Calculated properties

Formula & Symmetry & Theory & Result \\
\hline
Bi$_{2}$FeS$_{4}$ & Pnma, No. 62 & r²SCAN & lowest optical vibration at Γ 32 cm⁻¹ \\
cobalt manganite (CoMn$_{2}$O$_{4}$) & I4$_{1}$/amd, No. 141 & r2SCAN+U & lowest optical vibration at Γ 128 cm⁻¹ \\
RbCu$_{2}$TaTe$_{4}$ & Ama2, No. 40 & r2SCAN+rVV10 & lowest optical vibration at Γ 24 cm⁻¹; highest vibration at Γ, with the longitudinal shift 233 cm⁻¹ \\
Fe$_{3}$CrV$_{4}$O$_{16}$ & P2/m, No. 10 & r2SCAN+U & lowest optical vibration at Γ 101 cm⁻¹ \\